Compound, Space group, Theory, Refractive index n (λ → ∞), High-frequency dielectric constant, Index of refraction n for 589 nm light, Long-wavelength birefringence, Birefringence (λ = 589 nm), Optical absorption edge at 1 μm⁻¹ (direct transitions only) [eV]
Li3Ce2AgS6, "C2/m, #12", r2SCAN shifted to the HSE06 gap, 2.86, 8.20, 2.33, 0.408, 0.751, 1.26